Calculated properties

When an intact Zn-O bond near the interface of a-Al2O3 on ZnO(11-20) (0.1 Å into the ZnO from interface 1, total charge 0, reaction: Zn-O + H2 → Zn-H + H-O) is calculated with RPBE + transition-state theory with a kT/h prefactor (remark: one path at one site in one model; not checked against measurements), the log10 of the zero-point-corrected reverse rate per second (at 125 °C) is 7.5 and the log10 of the zero-point-corrected reverse rate per second (at 400 °C) is 9.9.

We ran HSE06 + transition-state theory with a kT/h prefactor on a silicon dangling bond back-bonded to three silicon atoms near the interface of SiO2 with Si(001) (0.7 Å into the Si from interface 2, total charge +1, reaction: Si-H → bare Si + H in a nearby bond) (remark: one path at one site in one model; the products have a lower arrangement; this method missed its lab check) and found that its log10 of the zero-point-corrected reverse rate per second (at 125 °C) is 9.5 and its log10 of the zero-point-corrected reverse rate per second (at 400 °C) is 11.1.

We ran HISS + transition-state theory with a kT/h prefactor on an O vacancy near the interface of amorphous Al2O3 on amorphous SiO2 (5.2 Å into the amorphous Al2O3 from interface 1, total charge 0, reaction: among the atoms of the O vacancy + H2, a step that breaks Al-O, Al-H, Al-H, Al-O, Al-H and Al-O and forms Al-O, Al-O, Al-O and Al-H) (remark: one path at one site in one model; a more direct path may be much lower; the products have a lower arrangement; the end differs between HSE06 and r2SCAN; not checked against measurements) and found that its log10 of the zero-point-corrected reverse rate per second (at 125 °C) is 8.0 and its log10 of the zero-point-corrected reverse rate per second (at 400 °C) is 10.2.

When V_O near the Al2O3/InP(001) interface (In-terminated InP) (1.1 Å into the amorphous Al2O3 from interface 1, the upper cation-terminated (001) face of InP against Al2O3, total charge +1, reaction: H in the O vacancy → the vacancy + H on a nearby anion) is calculated with HSE06 + transition-state theory with a kT/h prefactor (remark: one path at one site in one model; the products have a lower arrangement; the end differs between HSE06 and r2SCAN; not checked against measurements), the log10 of the zero-point-corrected reverse rate per second (at 125 °C) is 9.0 and the log10 of the zero-point-corrected reverse rate per second (at 400 °C) is 10.8.